Calculated properties

compound  symmetry  system  method  remark  result
monoclinic Ta2Ti2C3  C2/m, No. 12  (001)-oriented surface, 5.2 Å film  r2SCAN meta-GGA  -  mean distance to the nearest neighbour 2.106 Å; distance between the film's outermost nuclei 3.599 Å; shortest distance between two atoms 2.065 Å
tetragonal TiSc4N4  I4/m, No. 87  (100)-oriented surface, 3.5 Å film  r2SCAN meta-GGA  -  mean distance to the nearest neighbour 2.065 Å; distance between the film's outermost nuclei 3.021 Å; shortest distance between two atoms 1.983 Å
trigonal SnV2O6  P-31m, No. 162  (11-20)-oriented surface, 9.7 Å film  r2SCAN meta-GGA  -  mean distance to the nearest neighbour 1.837 Å; distance between the film's outermost nuclei 9.122 Å; shortest distance between two atoms 1.662 Å
monoclinic Cu2Ge3O8  C2/m, No. 12  (100)-oriented surface, 9.6 Å film  HSE06 hybrid DFT  not the ground state  mean distance to the nearest neighbour 1.869 Å; distance between the film's outermost nuclei 7.686 Å; shortest distance between two atoms 1.824 Å
monoclinic SnGeSe4  P2/m, No. 10  2D sheet, 2 layers  r2SCAN+D3(BJ)  -  mean distance to the nearest neighbour 2.599 Å; height between the outermost atoms 9.302 Å; mean spacing of the layers 6.197 Å
BiZrSc  -  (001) surface slab, about 8 Å thick (on the ordered crystal's own axes), with Lu for the outermost Sc  DFT (PBEsol)  -  mean distance to the nearest neighbour 2.989 Å; height between the outermost atoms 4.967 Å; distance from a replaced site to the nearest atom of the rest of the film 2.989 Å
monoclinic SnNiPd  P21/m, No. 11  (100)-oriented surface, 7.7 Å film  r2SCAN meta-GGA  -  mean distance to the nearest neighbour 2.582 Å; distance between the film's outermost nuclei 6.396 Å; shortest distance between two atoms 2.509 Å
trigonal Sn6Cu5Au  P-31m, No. 162  (11-20)-oriented surface, 10.8 Å film  r2SCAN meta-GGA  -  mean distance to the nearest neighbour 2.588 Å; distance between the film's outermost nuclei 9.283 Å; shortest distance between two atoms 2.518 Å
ScZr2Au6  C2/m  (010) surface, 7.7 Å film  r2SCAN meta-GGA  -  mean distance to the nearest neighbour 2.857 Å; distance between the film's outermost nuclei 5.011 Å; shortest distance between two atoms 2.815 Å
Cs3K2AuAs2  R-3m  (11-20) surface, 8.9 Å film  r2SCAN meta-GGA  -  mean distance to the nearest neighbour 3.052 Å; distance between the film's outermost nuclei 6.709 Å; shortest distance between two atoms 2.508 Å
tetragonal Ni3Pt2  I4/mmm, No. 139  (110)-oriented surface, 7.6 Å film  r2SCAN meta-GGA  -  mean distance to the nearest neighbour 2.438 Å; distance between the film's outermost nuclei 5.767 Å; shortest distance between two atoms 2.337 Å
orthorhombic Zr3CAs  Cmcm, No. 63  (110)-oriented surface, 10.0 Å film  r2SCAN meta-GGA  -  mean distance to the nearest neighbour 2.328 Å; distance between the film's outermost nuclei 8.822 Å; shortest distance between two atoms 2.106 Å
monoclinic Ga6ZnCa2  C2/m, No. 12  (110)-oriented surface, 5.0 Å film  r2SCAN meta-GGA  -  mean distance to the nearest neighbour 2.623 Å; distance between the film's outermost nuclei 3.674 Å; shortest distance between two atoms 2.517 Å
tetragonal HgSb2  I41/amd, No. 141  (110)-oriented surface, 4.1 Å film  r2SCAN meta-GGA  -  mean distance to the nearest neighbour 2.830 Å; distance between the film's outermost nuclei 2.606 Å; shortest distance between two atoms 2.830 Å
orthorhombic Co5IrSc6  Cmmm, No. 65  (010)-oriented surface, 19.7 Å film  r2SCAN meta-GGA  -  mean distance to the nearest neighbour 2.690 Å; distance between the film's outermost nuclei 17.83 Å; shortest distance between two atoms 2.628 Å
tetragonal InCu3  I4/mmm, No. 139  (100)-oriented surface, 3.8 Å film  r2SCAN meta-GGA  -  mean distance to the nearest neighbour 2.515 Å; distance between the film's outermost nuclei 2.942 Å; shortest distance between two atoms 2.448 Å